Simulation summary

[HSE06+TS (on r²SCAN+rVV10's structures)] dicyanogen (C2N2) (Pbca), scheme: MBD, parts: molecules: HSE06+TS lattice energy = 32.7 kJ mol⁻¹
[r²SCANh] potassium copper zirconium sulfide K2Cu2ZrS4 (C2/m), neutral S-site vacancy (VS), S-rich: E_f = 3.33 eV